ordered PbHf0.5Ti0.5O3 (#44) by LDA+U => orientationally averaged effective hole mass (harmonic average) 0.461 m_0
MoS2Se2Ti (#187), on the lattice of WMoSe2S2 by r²SCAN => DOS at the Fermi level 0.186 states/eV per atom
GaInSb2 (C2/m) by r²SCAN (remark: without LO-TO splitting) => maximum zone-center phonon frequency (no LO-TO splitting) 138 cm^-1
AsGa2N (#8), -1% biaxial strain in the (001) plane by vdW-DF-cx => average volume per atom 16.9 A^3/atom
CdHgSe3Zn (#44), -2.25% uniaxial strain along [100] by GGA-PBEsol => strain energy 2.270 meV/atom, uniaxial tensile stress (negative in compression) -1.183 GPa
InSScTe2, two-dimensional (2D) nanosheet, -1% biaxial strain in its plane by LDA (remark: without LO-TO splitting) => maximum zone-center phonon frequency (no LO-TO splitting) 290 cm^-1
CaO3Ti (#160) by GGA-PBEsol => crystallographic density Dx 3.928 g/cm3, average nearest-neighbor distance 1.978 Å, cell parameter a 5.430 Å, unit-cell parameter c 6.752 Å, average of the 12 shortest interatomic distances from the Ca site 2.742 Å; vs observed: CaO3Ti (perovskite, Pnma): density 4 g/cm³ (specific gravity)
CuGeO2 (P4/nmm) by LDA (remark: doubtful: it includes the strain energy of another functional's geometry) => enthalpy of formation -0.86 eV/atom